CsSrH2F [P4/mmm], +1% biaxial strain in the (001) plane by r2SCAN meta-GGA => lowest ω_opt(Γ) (< 0 if imaginary) 38.64 cm⁻¹, one-third of the trace of the high-frequency dielectric tensor 2.724, static refractive index n(0) averaged over directions 1.650, optical birefringence (extraordinary minus ordinary) -0.015
rhombohedral Ca1 Ra1 Se2 [R-3m, No. 166] by HSE06 hybrid DFT => lowest ω_opt(Γ) (< 0 if imaginary) 79.75 cm⁻¹